Calculated properties

* CsCuBeS2 (space group Cmme): HSE06 calculated band gap 2.86 eV
* As2I4·H2O (space group P1): HSE06 calculated band gap 2.62 eV
* Tl2Se (space group P-3m1): HSE06 calculated band gap 0.06 eV
* Li5CuTe3 (space group P3m1): DD-r2SCANH with spin-orbit coupling calculated band gap 2.85 eV
* Y4AsP3 (space group R-3m): HSE06 calculated band gap 0.00 eV
* BaPa2O6 (space group P63/mmc): r2SCANh calculated band gap 4.60 eV
* BaSc2Se4 (space group Cmcm): HSE06 calculated band gap 1.40 eV
* Bi3O4I (space group C2/c): HSE06 calculated band gap 3.28 eV
* KTlF4 (space group P-6): HSE06 calculated band gap 3.93 eV
* tetragonal NaAlH4: HSE06 calculated band gap 5.82 eV
* La3Cu2Br2 (space group P-3m1): r2SCAN calculated band gap 0.00 eV
* Mg2ZnN2 (space group C2/m): HSE06 calculated band gap 1.51 eV